First-principles data

Mg2In (space group P-62m) by DFT (r2SCAN) → Δ<sub>SC</sub> 0.032 meV, London penetration depth λ<sub>L</sub> 38 nm, superconducting coherence length 4600 nm, phonon-enhanced Sommerfeld coefficient 3.3 mJ/(K² mol of formula units), D(E<sub>F</sub>) including both spins 0.33 per eV per atom, Drude plasma frequency 6.2 eV
BaTiOF4 (space group Pbcm), at 300 K by DFT (r2SCAN) → lattice contribution to the thermal conductivity 1.7 W m-1 K-1, lattice thermal conductivity without isotope scattering 1.8 W m-1 K-1, lattice thermal conductivity of a polycrystal with 100 nm grains 1.6 W m-1 K-1, thermal diffusivity due to phonons 0.71 mm²/s, C<sub>V</sub> per unit volume 2.46 MJ/(m³ K), anharmonic phonon linewidth as a percentage of phonon frequency (weighted by heat capacity) 4.6
AlAsO<sub>3</sub> (space group R-3) by r2SCAN+rVV10 → nearest-neighbour As–O distance 1.81 Å, nearest-neighbour Al–O distance 1.88 Å
Ni<sub>3</sub>RhSc<sub>4</sub> (space group Pmmm) by DFT (r2SCAN) → superconducting critical temperature T<sub>c</sub> at μ* = 0.10 0.00 K, superconducting critical temperature T<sub>c</sub> at μ* = 0.16 0.00 K
F<sub>13</sub>Sb<sub>4</sub>Tl (space group I-4), free carriers (electrons) by r2SCAN + SOC → S (600 K, doping 1e+18 cm⁻³) -670 μV/K, S (600 K, doping 1e+19 cm⁻³) -472 μV/K, S (600 K, doping 1e+20 cm⁻³) -281 μV/K, S (600 K, doping 1e+21 cm⁻³) -124 μV/K
Al<sub>3</sub>Ni<sub>5</sub> (space group Cmmm) by DFT (r2SCAN) → Δa/a<sub>0</sub> in percent at a ΔV/V<sub>0</sub> of 1% 0.35, percent change in lattice parameter b per 1% change in volume 0.32, per cent change in c-axis length for a unit-cell volume change of 1 per cent 0.33
BaO<sub>15</sub>V<sub>10</sub> (space group Cmce) by r2SCAN+U → phonon cut-off frequency ν<sub>max</sub> 663 cm⁻¹, highest zone-center longitudinal optical phonon frequency 663 cm⁻¹, average phonon frequency ⟨ω⟩ 374 cm⁻¹, Θ<sub>D</sub> from the first moment of the phonon DOS 718 K, width of the largest phonon bandgap 0 cm⁻¹, zero-point energy 69.6 meV per atom
gillardite (Cl<sub>2</sub>Cu<sub>3</sub>H<sub>6</sub>NiO<sub>6</sub>) by hybrid DFT (HSE06) → ion-clamped dielectric constant 3.27, refractive index 1.81, birefringence Δn 0.021, normal-incidence reflectance below the band gap 0.083, electronic polarizability volume 19.2 Å³ per formula unit